{"compound": "Mg3ZnO4", "space_group": "C2/m, #12", "system": "(010) in-plane biaxial strain of -1.6%", "method": "r2SCAN meta-GGA", "energy relative to the unstrained cell [meV/atom]": 6.292, "mean in-plane stress, positive in tension [GPa]": -6.643}
{"compound": "Y2Sc2AlN5", "space_group": "R3m, #160", "method": "r2SCAN meta-GGA", "remark": "without LO-TO splitting", "highest zone-center phonon [cm-1]": 666}